Simulation summary

When VSe (space group P63/mmc) is calculated with r2SCAN, the lead of the lowest order, collinear or not, over parallel spins is 240 meV per magnetic atom.
When TiV2Cl6 (space group P-31m) is calculated with r2SCAN+U+rVV10, the lead of the lowest order, collinear or not, over parallel spins is 36 meV per magnetic atom.